With DFT-r2SCAN, we obtain for InGa3P3Sb [P3m1] (remark: without LO-TO splitting) an ω$_{max}$(Γ) of 365 1/cm.
Calculations on trigonal Al$_{2}$NbHf$_{3}$C$_{2}$ [P3m1] with DFT-HSE06 yield a theoretical electronic band gap of 0.00 eV.